DFT results

orthorhombic VB (space group Pnma, No. 62) | r²SCAN | net magnetization 0.00 μB per atom
tetragonal ordered InSb0.5P0.5 (space group I-42d, No. 122), (102) slab | r²SCAN | surface energy per unit area 0.55 J/m^2
monoclinic NaInCl3 (space group P21, No. 4) | r²SCAN | crystal density 3.15 g/cm3 | E_hull (compound itself excluded from the hull) 19 meV atom⁻¹ | atomisation energy per atom 3.05 eV per atom
Y2GaTe (space group Cmcm) | r²SCAN | shear modulus G 42 GPa | Young's modulus E 105 GPa
cubic NaAg3HfTe4 (space group P-43m, No. 215), (211) slab | r²SCAN | surface energy per unit area 0.37 J/m^2
trigonal Cr2UO6 (space group P-31m, No. 162), temperature: 300, grain: 20 | r²SCAN | four-phonon scattering fraction for heat-carrying modes at room temperature from the Boltzmann transport equation with r2SCAN 2.0 % | MFP below which phonons contribute 50% of κ_lat at room temperature (r²SCAN, BTE) 94.4 nm
monoclinic Ca2Pd2Sn (space group C2/c, No. 15) | r²SCAN | bulk modulus B_0 66 GPa
hexagonal TbFe4B (space group P6/mmm, No. 191) | r2SCAN+DMFT at 600 K with a fixed double counting, paramagnetic, from the conductivity under 0.5 eV | ħω_p (DMFT, σ(ω) integrated from 0 to 0.5 eV) 4.33 eV
hexagonal ScAuGe (space group P63mc, No. 186) | Meep, on r2SCAN | polarization extinction ratio (PER) of the wire grid at 365 nm 30.7 dB | wire-grid polarizer transmittance at 365 nm 66 %
famatinite-type In0.25Ga0.75P | HSE | calculated bandgap 2.23 eV
RbAgHfSe3 (space group P21/m), (10-1) surface | r2SCAN+rVV10 | ionization energy 2.03 eV
Nb6AlSn (space group Pm-3) | r²SCAN | crystal density 8.09 g/cm3 | E_hull (compound itself excluded from the hull) 23 meV atom⁻¹ | atomisation energy per atom 5.90 eV per atom | DOS at the Fermi level 1.29 per eV per atom
hexagonal Li2ZnSi (space group P63/mmc, No. 194), (0001) slab | r²SCAN | surface energy per unit area 0.41 J/m^2
tetragonal SrPdIn6 (space group P4/mmm, No. 123), (001) slab | r2SCAN+rVV10 | vacuum work function 3.38 eV
monoclinic Ca2Pd2In (space group C2/c, No. 15) | r²SCAN | net magnetization 0.00 μB per atom
tetragonal Zn3BeS4 (space group I-42m, No. 121) | r2SCANh | net magnetization 0.00 μB per atom
monoclinic AgMgInSe3 (space group Cm, No. 8), (112) slab | r2SCAN+rVV10 | surface energy per unit area 0.53 J/m^2
monoclinic ordered Bi2Te0.5S2.5 (space group C2/m, No. 12) | r2SCAN+rVV10 | crystal density 6.31 g/cm3 | E_hull (compound itself excluded from the hull) 135 meV atom⁻¹ | atomisation energy per atom 3.07 eV per atom
cubic Ti4Ta3Ni (space group Im-3m, No. 229) | r2SCAN, from the Fermi surface | average plasma frequency 5.21 eV
Mg3TeO6 (space group R-3) | r²SCAN | net magnetization 0.00 μB per atom
triclinic BiClF8 (space group P-1, No. 2) | HSE06+D3 | calculated bandgap 4.60 eV
tetragonal Si2BP (space group I-42d, No. 122) | r2SCAN with independent particles and G0W0's gap | polarization-dependent absorption edge shift 0.34 eV | independent-particle electronic dielectric constant 9.61 | theoretical maximum solar cell efficiency for a film 500 nm thick 1.9 % | abs. coeff. (589 nm) 0.02 per μm
Lu6UO12 (space group R-3) | r2SCAN's bands fitted to HSE06's (with spin-orbit coupling) | E_g used (HSE06+SOC) 3.48 eV
monoclinic Ca2Ni3O8 (space group C2/m, No. 12), temperature: 300 | HSE | c-axis lattice thermal conductivity at room temperature from the Boltzmann transport equation with HSE06 25.42 W/mK